Calculated properties

With r2SCAN+rVV10//rev-vdW-DF2, we obtain for the surface reaction Al(CH3)2ClI* + TiI3* → Ti(CH3)I3* + Al(CH3)ClI* on the Al-terminated γ-TiAl(110) surface (remark: the same calculation in rev-vdW-DF2 missed its lab check; the saddle is only one stage's, and another may be higher; the barrier may be too low, as DFT didn't follow the whole path; DFT didn't follow the whole path; the slab's lower magnetic state isn't used) a barrier height from the separately adsorbed reactants of 0.87 eV.
Calculations on the reaction Ru(C6H6)(tmm)* + O* → Ru(tmm)* + cyclo[CH(O)CHCHCHCHCH]* on Ru(0001) (tmm: trimethylenemethane) with r2SCAN+rVV10//rev-vdW-DF2 (remark: the same calculation in rev-vdW-DF2 missed its lab check; only an estimate, as no saddle converged) yield a barrier height from the separately adsorbed reactants of 1.46 eV.